First-principles data

Within DFT (PBEsol), ZrCd2 (space group I4/mmm) (-3% biaxial strain in the (001) plane) is found to have a density of states N(E) averaged over approximately EF ± 0.2 eV of 0.652 states/eV per atom, an average Fermi velocity of 5.682 10⁵ m/s and an avg. in-plane stress (+ = tension) of -2.917 GPa. Within SevenNet-l3i5 (machine-learned potential), ordered Rb0.5K0.5NbO3 (space group #123) (+1.6% uniaxial strain along [001]) is found to have an energy relative to the unstrained structure of 3.560 meV per atom and a σ (uniaxial, tension positive) of 5.148 GPa. Within DFT (LDA), Al2SbBi (space group #99) (remark: doubtful) is found to have an average Fermi velocity of 4.540 10⁵ m/s. Within DFT (PBE), ordered Si0.5Ge0.5 (space group #194) is found to have a mean atomic volume of 19 Å³ per atom. Within DFT (PBE), K8Te3Se (space group Pm-3m) is found to have an effective mass of electrons of 0.31 m0. ordered SrTi0.5Hf0.5O3 (space group #87) was studied in DFT (PBEsol) (remark: doubtful), where its hole conductivity effective mass (directional harmonic mean) equals 1.825 m0. PtPbCSn (space group #156) (on the lattice of GePbCSn) was studied in rev-vdW-DF2, where its mean nearest-neighbour (NN) spacing equals 2.398 angstrom and its average distance from the Pt site to the atoms in its nearest-neighbour shell equals 2.683 angstrom. A 2D slab of GeBiInTe4 (-1.2% uniaxial strain along a shortest lattice vector) was studied in hybrid DFT (HSE06) (remark: doubtful: the cells may differ in a second way, such as a distortion that only some of them made, so their differences needn't come from the stated change), where its calculated Eg equals 0.4 eV. Within DFT (PBEsol), MnFe3 intermetallic (space group #25) (-1.6% biaxial strain in the (010) plane) is found to have a density of states N(E) averaged over approximately EF ± 0.2 eV of 1.095 states/eV per atom, an average Fermi velocity of 3.161 10⁵ m/s, an energy relative to the unstrained structure of 11.88 meV per atom and an avg. in-plane stress (+ = tension) of -12.52 GPa. Within DFT (PBE), Mo3Ag intermetallic (space group #221) (on the lattice of Mo3Ni) is found to have a density of states N(E) averaged over approximately EF ± 0.2 eV of 0.559 states/eV per atom and an average Fermi velocity of 6.864 10⁵ m/s. Pb4TeSe3 (space group Pm-3m) (-1.2% uniaxial strain along [111]) was studied in DFT (PBE), where its softest optical mode frequency at q = 0 (negative if unstable) equals -28.94 1/cm. GePb7 (space group #215) was studied in PET-OMat-S (machine-learned potential), where its formation energy equals 0.3 eV atom⁻¹. Within DFT (PBEsol), Ni5Cu3In4 (space group P3m1) is found to have an a of 4.240 angstrom, a lattice parameter c of 10.57 angstrom, a crystallographic density Dx of 9.520 g cm⁻³, a mean nearest-neighbour (NN) spacing of 2.565 angstrom, a shortest Ni–X distance (X in the first shell) of 2.547 angstrom and a longest Ni bond length in the first coordination shell of 3.054 angstrom. breithauptite (NiSb) (-2% biaxial strain in the (0001) plane) was studied in DFT (r2SCAN), where its a equals 3.847 angstrom, its lattice parameter c equals 5.221 angstrom, its crystallographic density Dx equals 8.954 g cm⁻³, its mean nearest-neighbour (NN) spacing equals 2.576 angstrom, its shortest Ni–X distance (X in the first shell) equals 2.576 angstrom and its longest Ni bond length in the first coordination shell equals 2.611 angstrom. Experiment gives unstrained NiSb (NiAs type (B8), P63/mmc) a = 3.942, c = 5.155 Å (50 at.% Sb). Experiment gives unstrained NiSb (breithauptite, niccolite type, P63/mmc) a density of 8.639 g/cm³ (298 K, X-ray diffraction). Within DFT (PBEsol), tin molybdenum oxide (SnMoO5) (space group #38) is found to have a crystallographic density Dx of 5.022 g cm⁻³, a mean nearest-neighbour (NN) spacing of 1.889 angstrom, an a of 3.790 angstrom, a b-axis length of 3.783 angstrom, a lattice parameter c of 13.59 angstrom and a Mo-site bond length averaged over the 6 nearest neighbours of 1.916 angstrom. Within DFT (r2SCAN), AuAgPb3 intermetallic (space group #5) (-3% uniaxial strain along [001]) is found to have a density of states N(E) averaged over approximately EF ± 0.2 eV of 0.407 states/eV per atom, an energy relative to the unstrained structure of -0.539 meV per atom and a σ (uniaxial, tension positive) of 0.388 GPa.